Calculated properties

Compound & Space group & Case & Method & Remark & Result \\
\hline
Sc₁₁Nb₃O₂₄ & P1 & vanadium substituting for Sc & r²SCAN, against HSE06's band edges & - & defect's donor level, below the conduction-band bottom 1.91 eV; defect's acceptor level, above the valence-band top 4.06 eV; defect's deepest level, from the nearer band edge 2.25 eV \\
GaGeSe₃ & P3̄1m & - & DFT-HSE06 & - & computed least direct gap 1.63 eV \\
La3WSi6O18 & P3 & - & DFT-r2SCAN & the magnetic order is undecided & largest atomic moment 1.44 μB; magnetisation 0.09 T; lead of parallel spins over the best other order 0.0 meV per magnetic atom \\
La4Ti3O12 & R-3 & (0001) surface, atoms: as cut & band alignment in G0W0 (on r²SCAN's bands) & - & ionisation energy by G0W0 5.00 eV; electron affinity by G0W0 0.10 eV \\